DFT results

| formula | method | remark | result |
|---|---|---|---|
| isolated V atom on pristine Pnma-NiSi(010) (b < a, c) | r2SCAN+rVV10 | the adatom is metastable, as it's lower once it enters or rearranges the surface; probably depends on the cell's size; functionals disagree on its spin; the thin slab distorts; the surface is metastable, as it has a lower form | distance to the nearest Si atom (at its lowest site) 2.43 Å; height above the clean surface's outermost atom (at its lowest site) 0.78 Å; Bader charge (at its lowest site) 0.94 e; magnitude of its Hirshfeld spin moment (at its lowest site) 2.23 μB |
| lone Co adatom on the Si-alloyed Al(111) surface, with Si in 25% of top-layer sites | r2SCAN+rVV10 | the adatom is metastable, as it's lower once it enters or rearranges the surface; it's partly embedded in the top layer; the added element's arrangement is assumed | distance to the nearest Si atom (at its lowest site) 2.11 Å; height above the clean surface's outermost atom (at its lowest site) 0.64 Å; magnitude of its Hirshfeld spin moment (at its lowest site) 0.00 μB |
| individual palladium atom adsorbed on Si(111) whose outermost atoms are each terminated by one hydrogen atom | r2SCAN+rVV10 | the saddle lies beneath the surface | distance to the nearest Si atom (at the easiest hop's saddle) 2.39 Å; height above the clean surface's outermost atom (at the easiest hop's saddle) -3.37 Å |